Computed values

Within rev-vdW-DF2, the reaction Ir(acac)* → Ir* + acac* on Ir(100) (acac: acetylacetonate) (remark: this method missed its lab check; no saddle was found on the path) is found to have an energy barrier of the proposed pathway from the adsorbed reactant of 0.81 eV. the reaction O3* → O2* + O* on Ru(10-15) precovered with 2.2 TMM per nm² (1.35 nm² cell, tmm: trimethylenemethane) was studied in optB88-vdW//rev-vdW-DF2 (remark: the same calculation in rev-vdW-DF2 missed its lab check on clean surfaces' barriers; an adsorbed state may be short-lived; it may split as it lands; the layer has a lower arrangement that the search missed; the layer rearranges into a higher form than its reference, and a lower one may exist; the search may have missed a lower arrangement of the layer; the barrier may be far too high, as the top wasn't joined to the reactant; no saddle, as the path falls straight to the products; further bonds break past the saddle), where its energy barrier of the proposed pathway from the adsorbed reactant equals 0.81 eV. Within r2SCAN+rVV10//rev-vdW-DF2, Rh(CH2CHCH2)(CO)2* → Rh(CH2CHCH2)(CO)* + CO* on CH2CHCH2-precovered Rh(111) (2.0 CH2CHCH2/nm²) (cell cross-section 1.01 nm^2) (remark: the same calculation in rev-vdW-DF2 missed its lab check on clean surfaces' barriers; no saddle, as the path falls straight to the products; the slab's lower magnetic state isn't used; the top lies below the separated reactants or products) is found to have an energy barrier of the proposed pathway from the adsorbed reactant of -0.10 eV and a peak energy of the proposed reaction pathway with respect to the gaseous reactant of -3.82 eV. SiH2(CH3)2* dissociation to SiH(CH3)2* + H* at the (0001) surface of cobalt was studied in r2SCAN+rVV10//rev-vdW-DF2 (remark: the same calculation in rev-vdW-DF2 missed its lab check; it probably has a faster way to split; no saddle was found on the path; further bonds break past the saddle), where its energy barrier of the proposed pathway from the adsorbed reactant equals 0.01 eV and its peak energy of the proposed reaction pathway with respect to the gaseous reactant equals -0.35 eV. the bond-breaking step that turns adsorbed SiClI into adsorbed SiI plus chlorine adatom on Si/Ti-terminated Ti5Si3(0001) was studied in RPBE//rev-vdW-DF2 (remark: the program warned about an electronic state; no saddle, and the path may rise further), where its energy barrier of the proposed pathway from the adsorbed reactant equals 0.24 eV. the elementary step Al(C2H5)2I* → Al(C2H5)2* + I* on the Al/Cu-terminated θ-CuAl2(101) surface was studied in RPBE//rev-vdW-DF2 (remark: a bond is so stretched that an adsorbate may be little more than its pieces; no saddle was found on the path; the top lies below the separated reactants or products), where its energy barrier of the proposed pathway from the adsorbed reactant equals -0.01 eV. the reaction AlH3(N(CH3)3)* → AlH2(N(CH3)3)* + H* on Al-terminated γ-TiAl(110) precovered with 8.8 Cl per nm² (cell cross-section 1.37 nm^2) was studied in RPBE//rev-vdW-DF2 (remark: the surface itself rearranges; the layer rearranges into a lower form than its reference; an adsorbed state may be short-lived; it may split as it lands; the layer has a lower arrangement that the search missed; counts from the reactant's rearranged layer; the search may have missed a lower arrangement of the layer; may include a further rebuilding of the surface; the layer is metastable; no saddle, as the path falls straight to the products), where its energy barrier of the proposed pathway from the adsorbed reactant equals 0.57 eV. the reaction Ru(dmbd)(CO)3* → Ru(CO)3* + dmbd* on Al-terminated RuAl(100) precovered with 22.3 Ru per nm² (1.61 nm² cell, dmbd: 2,3-dimethylbutadiene) was studied in optB88-vdW//rev-vdW-DF2 (remark: the same calculation in rev-vdW-DF2 missed its lab check on clean surfaces' barriers; an adsorbed state may be short-lived; it may split as it lands; the surface itself rearranges; the layer rearranges into a higher form than its reference, and a lower one may exist; the search may have missed a lower arrangement of the layer; no saddle was found on the path), where its energy barrier of the proposed pathway from the adsorbed reactant equals 0.23 eV.